compound & symmetry & functional & remark & highest optical phonon frequency at Γ [cm⁻¹] \\
\hline
Cu$_{2}$BeSiTe$_{4}$ & #82 & r2SCAN+rVV10 & without LO-TO splitting & 448 \\
copper scandium sulfide CuScS$_{2}$ & #156 & r2SCANh & without LO-TO splitting & 374 \\